DFT results

* TaGeH (space group #187): DFT-HSE06 theoretical energy gap 0.00 eV
* Cu2Ga2Te3S (space group #5): DFT-HSE06 theoretical direct band gap 1.45 eV, ρ 5.61 g/cc, energy relative to the most stable decomposition products 29 meV per atom
* wurtz-stannite Cu2MgSiSe4: AMSET without the carriers' screening of phonons (r2SCAN's bands fitted to HSE06's, with spin-orbit coupling) hole mobility at 900 K (AMSET) 8 cm² V⁻¹ s⁻¹, p-type PF_max (AMSET, 900 K) 11.7 μW/(cm K²), Seebeck coefficient calculated with AMSET at 900 K and a hole concentration of 10¹⁹ cm⁻³ 479 uV/K, peak p-type ZT at 900 K with an assumed lattice thermal conductivity 0.66, μ_h (AMSET, 900 K, second-best axis) 5 cm² V⁻¹ s⁻¹, intrinsic hole–polar-phonon scattering rate at 900 K 179.5 per ps
* Cu2HgSiSe3S (space group #8), (001) surface plane: DFT-r2SCAN (remark: may be polar) surface energy γ 0.79 J/m²
* Ti3Nb2Mo (space group #12): DFT-r2SCAN shear modulus G 46 GPa, Young's modulus (Y) 126 GPa
* Na3GeTaSi3O12 (space group Cc): DFT-r2SCAN average volume per atom 12.2 Å³ per atom
* Rb3LaSb2O6 (space group #164): r2SCAN+rVV10 magnetic moment per atom 0.00 μB/atom
* BaY2NiO5 (space group #71): r2SCAN, with a whole hole O K-edge XANES first-peak cross section (full core hole) 1.195 Mb, position of the lowest-energy peak in the oxygen K-edge X-ray absorption spectrum calculated with a full 1s core hole 534.99 eV, first-inflection energy of the oxygen K absorption edge with a full 1s core hole 530.4 eV, O K-edge XANES main peak position with a full core hole 535.0 eV
* trirutile magnesium antimonate, temperature: 300, grain: 100: Boltzmann equation in PET-MAD, on a structure that the potential relaxed and DFT didn't MLIP-BTE ⟨κ_lat⟩ at 300 K 27.51 W/m-K, lattice thermal conductivity along the most conductive direction at 300 K from the Boltzmann transport equation with a machine-learned potential 30.02 W/m-K, smallest principal value of the MLIP-based BTE lattice thermal conductivity tensor at 300 K 26.25 W/m-K, MLIP-based Boltzmann-transport lattice thermal conductivity anisotropy (highest/lowest direction) at 300 K 1.14, average lattice thermal conductivity without isotope scattering at 300 K from the Boltzmann transport equation with a machine-learned interatomic potential 27.87 W/m-K, mean ratio of phonon linewidth to phonon frequency at 300 K from the Boltzmann equation with MLIP force constants 0.70 %
* Sr2GdRuO6 (space group #14): DFT-r2SCAN ρ 6.30 g/cc, energy relative to the most stable decomposition products -15 meV per atom, atomization energy per atom 5.77 eV atom⁻¹
* Tm2C2Te (space group #12): r2SCAN+rVV10 average volume per atom 18.6 Å³ per atom
* GeSi2O6 (space group #5): DFT-HSE06 theoretical direct band gap 6.98 eV
* Co2ZnGa (space group #139): DFT-r2SCAN compression modulus 143 GPa
* ordered Mg0.5Zn0.5S (space group #115): DFT-HSE06 theoretical energy gap 3.85 eV
* TiAl2 (space group I41/amd): DFT-r2SCAN ρ_ph(300 K) along the best-conducting direction (r2SCAN) 14.23 uOhm cm, ratio of the largest to the smallest principal resistivity calculated with r2SCAN 1.86, ρ_ph(77 K) from Ziman's formula with r2SCAN 1.33 uOhm cm, temperature coefficient of the phonon-limited resistivity at 300 K in r2SCAN 0.408 % per K, electron transport lifetime τ_tr at 300 K (Drude model, r2SCAN) 25.4 fs, intraband plasma energy at the r2SCAN level 3.39 eV
* V2InC (space group P63/mmc): DFT-r2SCAN root-mean-square band velocity at E_F 3.37 10⁵ m/s, unscreened plasma frequency along a 3.92 eV, plasma frequency ω_p along b 3.92 eV, c-axis plasma frequency 2.96 eV
* Ba7W4O19 (space group #12): a calculation of effective masses (r2SCAN on HSE06's structure, without spin-orbit coupling) electron density-of-states effective mass 2.78 m_e, valence-band DOS effective mass 12.06 m_e, mean hole effective mass m_h* 10.68 m_e, minimum CB to CB+1 separation ΔE_min around the CBM 0.02 eV, lightest principal electron mass 0.58 m_e, largest principal value of the conduction-band effective mass tensor 13.38 m_e
* Sc2TcSi2 (space group #127): DFT-r2SCAN superconducting gap variation across the Fermi surface (r2SCAN, SOC-corrected where applicable) 72 %, r2SCAN London penetration depth λ_L in the clean limit, including any SOC correction 72 nm, ξ_0 (clean limit, r2SCAN + any SOC correction) 349 nm, r2SCAN λ⟨ω²⟩ with spin-orbit correction where applied 278 meV², ω_ln 18.8 meV
* ordered Ba0.25Sr0.75O (space group #221): DFT-HSE06 magnetic moment per atom 0.00 μB/atom
* clinopyroxene magnesium metagermanate (space group #15), gap: HSE06, wavelength: 1550, height: 310: r2SCAN+U with the gap of HSE06, with independent particles highest principal refractive index n_max (1550 nm) 1.76
* CuTiPS5 (space group P-1), start: r²SCAN: G0W0@r2SCAN minimum direct band gap E_g (G0W0 on r2SCAN) 1.70 eV, ΔE_g (direct minus fundamental, G0W0 from r²SCAN) 0.05 eV
* Ni6H (space group P-3m1): DFT-r2SCAN formation energy per atom 0.03 eV atom⁻¹
* Sr2Fe2O5 (space group #46): r2SCAN+U shear modulus G 57 GPa, Young's modulus (Y) 149 GPa
* Na6Au2Zn (space group #166): DFT-r2SCAN compression modulus 22 GPa